First-principles data

* hafnium oxide (space group Pca21), lanthanum atom occupying a hafnium lattice site (La_Hf), charge +1, spin 1, about C1 symmetry, nucleus: Hf with 7 O at 2.02 to 2.30 Å, 5.13 Å from the atom with the most spin, mean of 2 alike: hybrid DFT (HSE06) (remark: a lower, rearranged state exists; the defect's images may have set the spin's place; the electron may be partly the host's own; the isotropic part lacks core polarization) hafnium-177 hyperfine interaction tensor eigenvalue closest to zero -11.7 MHz, ¹⁷⁷Hf principal hyperfine coupling constant (middle by magnitude) -12.5 MHz, largest-magnitude principal value of the ¹⁷⁷Hf hyperfine tensor -13.6 MHz
* ordered Hf0.5Zr0.5O2 (space group Pc), fluorine–fluorine complex (F_O–F_O), polar orthorhombic phase, Hf and Zr in alternate (001) planes, charge -1, spin 1/2, on the O site with 1 Hf and 2 Zr at a mean 2.11 Å and the O site with 1 Hf and 2 Zr at a mean 2.11 Å, about C1 symmetry, nucleus: Hf with 7 O at 2.04 to 2.26 Å, 5.79 Å from the atom with the most spin: hybrid DFT (HSE06) (remark: hardly checked against measurements for such a metal; this charge is never the stable one; the isotropic part lacks core polarization) hafnium-177 hyperfine interaction tensor eigenvalue closest to zero 17.2 MHz, ¹⁷⁷Hf principal hyperfine coupling constant (middle by magnitude) 17.6 MHz, largest-magnitude principal value of the ¹⁷⁷Hf hyperfine tensor 18.9 MHz
* hafnium silicate (space group I41/amd), boron–hydrogen complex (B_Si–H_i), charge -1, spin 1/2, about C1 symmetry, nucleus: Hf with 8 O at 2.10 to 2.35 Å, 3.41 Å from the atom with the most spin: hybrid DFT (HSE06) (remark: this charge is never the stable one; the isotropic part lacks core polarization) hafnium-177 hyperfine interaction tensor eigenvalue closest to zero 26.9 MHz, ¹⁷⁷Hf principal hyperfine coupling constant (middle by magnitude) 27.2 MHz, largest-magnitude principal value of the ¹⁷⁷Hf hyperfine tensor 30.9 MHz